Calculated properties

Crystal & Case & Functional & Remark & Result \\
\hline
clean (1̄11)-oriented monoclinic HfO₂ surface & F atom (bonded to C; F-C 1.36 Å; one of 4 alike) of intact adsorbed hexafluorobutadiene, coverage 0.76 per nm² & PBEsol ΔSCF on r²SCAN+rVV10 geometries & its lab check passed, but had no case like this; at best metastable, as a reacted form is lower & F 1s binding energy (referenced to the vacuum level of the adsorbate-free surface, calibrated to one measured line) 692.05 eV \\
amorphous In-Ga-O with In:Ga = 1:2 & Ga atom (bonded to 4 O; 2.45 Å from the defect) at interstitial H (charge -1; as a hydroxyl; nearest metals Ga at 2.3 Å, Ga at 2.5 Å, Ga at 2.5 Å, Ga at 2.6 Å and In at 3.0 Å) & LAK on r²SCAN geometries & such values missed their lab check; a learned potential made the glass; metals trap two of the electrons, and in HSE06 such forms are almost never as stable as charge +1; includes a lasting rearrangement of the glass; the sign means little, as η is near 1 & ⁷¹Ga C_Q 24.8 MHz \\
clean wz-ZnO(101̄0) surface & ordered monolayer of the carboxylic acid C12H25NO2 (R-COOH → RCOO* + H*, R = 11-aminoundecyl, H* on a surface anion), 2.98 molecules per nm², 1 per cell & r²SCAN+rVV10 on rev-vdW-DF2 geometries & this kind of calculation missed its lab check; such changes were mostly too negative & change in work function after coating, taken as the vacuum-level step with band bending neglected -0.42 eV \\
InGaZnO₄ (amorphous, surface OH: 6.9 nm⁻²) & those unreacted O-H bonds that were held in place (4 per cell) around the step O-H* + HfCl4 → O-HfCl3* + HCl, 1.2 nm² cell & finite-field PBEsol & not checked against measurements; one small patch, and a learned potential made the glass; each bond is taken as a local mode & total IR absorption intensity of these bonds' stretches in the step's initial state (E-field along the surface normal) 63 km/mol \\
tungsten(IV) sulfide & recoiling S atom, 2H polytype, bonded to 3 W, 150-atom cell at 0 K, at r2SCAN+rVV10's lattice, kicked about 3° off [000-1], 128° from pointing at a bonded neighbour, on a line that passes 0.2 Å from the W atom 4.7 Å ahead, one trajectory after a recoil of 9.09 eV & PBEsol on r²SCAN geometries & not checked against measurements & maximum potential energy along the trajectory relative to the perfect crystal 8.03 eV \\
amorphous oxide with a metal composition of In:Ga:Zn = 1:3:2 & O atom (bonded to 2 In and 2 Zn; to 2 In and 1 Ga without the defect; 3.05 Å from the defect) at interstitial H (charge -1; as a hydroxyl; nearest metals Ga at 2.3 Å, Zn at 2.4 Å, Zn at 2.7 Å, In at 2.8 Å and Ga at 2.8 Å) & r²SCAN & not checked against measurements; a learned potential made the glass; metals trap two of the electrons, and in HSE06 such forms are almost never as stable as charge +1; includes a lasting rearrangement of the glass; without the cell's charged background, about 0.2 eV higher per unit of positive charge; with the core hole its sign may differ & initial-state oxygen 1s core-electron binding energy minus its mean value in the film without defects -0.38 eV; initial-state O 1s core-level shift (CLS) from the same atom's binding energy in the pristine structure -0.18 eV \\
amorphous oxide with a metal composition of In:Ga:Zn = 1:4:1 & O atom (bonded to 2 Ga and 1 Zn; 3.19 Å from the defect) at an O vacancy holding one H (charge -1; as H on metal; the missing O was bonded to 3 Ga and 1 Zn; nearest metals Ga at 1.5 Å, Ga at 1.8 Å, Zn at 2.2 Å, Ga at 2.4 Å and Zn at 3.4 Å) & r²SCAN & not checked against measurements; a learned potential made the glass; it may ionize in a larger cell; metals trap two of the electrons, and in HSE06 such forms are almost never as stable as charge +1; without the cell's charged background, about 0.2 eV higher per unit of positive charge; with the core hole its sign may differ & initial-state oxygen 1s core-electron binding energy minus its mean value in the film without defects -0.79 eV; initial-state O 1s core-level shift (CLS) from the same atom's binding energy in the pristine structure 0.03 eV \\
formation of NiCl* and Cl* from NiCl₂* on the Al/Ni-terminated NiAl(110) slab with C₂H₅ preadsorbed at a surface density of 5.3 nm⁻² & 0.94 nm² cell & r²SCAN+rVV10//rev-vdW-DF2 & the same calculation in rev-vdW-DF2 missed its lab check on clean surfaces' barriers; an adsorbed state may be short-lived; the layer rearranges into a lower form than its reference; the layer has a lower arrangement that the search missed; the saddle has no imaginary mode on a rigid slab; counts from the reactant's rearranged layer; the top may be too high, as its layer is in a higher form than the reactant's & activation energy of the reverse reaction from the separately adsorbed products 0.99 eV \\